Simulation summary

## beta-MoB2, scandium at the molybdenum position (ScMo), site fraction 1/8
rev-vdW-DF2 results
remark: doubtful: it includes the strain energy of another functional's geometry
substitution energy: -0.67 eV

## TaHfC2 (space group R-3m), vanadium at the tantalum position, site fraction 1/7
r²SCAN results
substitution energy: 0.90 eV

## WMoSiGe3 (space group Cm)
MACE-MPA-0 (machine-learned potential) results
bulk modulus: 180 GPa

## BaGa4 (space group I4/mmm), (100) surface, 9.1 Å film
r²SCAN results
remark: doubtful
density of states within about 0.2 eV of the Fermi level: 0.534 states/eV per atom

## CaSc2Pd2 (space group P4/mbm), neutral Ca vacancy, 30-atom cell, from the pure elements
r2SCAN+SOC results
remark: doubtful: it includes the strain energy of another functional's geometry
defect formation energy: 0.98 eV

## Ba2Li2PSb (11-20) surface (space group P-6m2), 4.7 Å thick film
GGA-PBEsol results
ionization energy: 2.65 eV

## Cu2RhBa (space group R3m), neutral rhodium vacancy (VRh), 32-atom supercell, referenced to the pure elements
r2SCAN+SOC results
remark: doubtful: it includes the strain energy of another functional's geometry
defect formation energy: 0.88 eV

## SnIr2LaGe (space group Cmme), platinum at the iridium position (PtIr) (5-fold site), site fraction 1/12
GGA-PBEsol results
substitution energy: -0.78 eV

## MnV10 (001) surface (space group C2/m), 14.6 Å thick film
r2SCAN+rVV10 results
surface energy: 3.22 J/m2

## ZrHfCS (space group R3m), neutral sulfur interstitial (S_i), 28-atom supercell, referenced to the pure elements
HSE results
remark: doubtful: it includes the strain energy of another functional's geometry
defect formation energy: 5.77 eV

## Ga3ZnTi2 (space group P2/m)
HSE12s results
density of states within about 0.4 eV of the Fermi level: 0.304 states/eV per atom

## CuSrAs, (11-20) thin film, thickness ≈ 8 Å, indices referred to the ordered cell, Bi substituted for the outermost As
DFT-LDA results
work function: 3.59 eV

## 6R-TaSe2 (space group R3m)
HSE12 results
density of states within about 0.4 eV of the Fermi level: 0.426 states/eV per atom

## GaW2Si3 (space group P4mm), neutral tungsten vacancy (VW) (next to 4 Ga and 6 Si), 24-site supercell
r²SCAN results
density of states within about 0.4 eV of the Fermi level: 0.368 states/eV per atom

## CuAl2 (010) surface (space group P21/m), 7.0 Å thick film
BEEF-vdW results
calculated band gap: 0.00 eV
measured: bulk CuAl2 (CuAl2 type, I4/mcm): band gap = 0 eV (a metal, no gap)

## Sn4Au5 (001) surface (space group I4/m), 6.1 Å thick film
GGA-PBEsol results
calculated band gap: 0.00 eV

## Co5Si (space group P4/mmm)
r²SCAN results
remark: doubtful: it includes the strain energy of another functional's geometry
energy of formation: -0.12 eV/atom

## Hg6SSe5 (space group P1), iodine at the selenium position (ISe) (site 5 of 5), site fraction 1/10
DFT-LDA results
remark: doubtful: it includes the strain energy of another functional's geometry
substitution energy: 0.09 eV

## Cu4Ag3 (space group I4/mmm)
r²SCAN results
lattice constant a: 2.843 Å
lattice constant c: 24.20 Å

## Cu9Hf2Sc (space group C2/m)
OFR2 results
density of states within about 0.4 eV of the Fermi level: 0.798 states/eV per atom

## Cu4Pt5Mo (space group P4/mmm)
v2-sregTM results
density of states within about 0.4 eV of the Fermi level: 0.822 states/eV per atom

## MnNi2Al3, (110) film, about 8 Å thick, with Zn for the outermost Al
r²SCAN results
remark: doubtful
spin polarisation near the Fermi level: -34.01 %

## Pd2Ni3Fe3 (space group Cmmm)
WC results
net moment: 1.40 μB/atom

## PtKRbTe2 (100) surface (space group Imm2), 8.0 Å thick film
HSE results
calculated band gap: 0.00 eV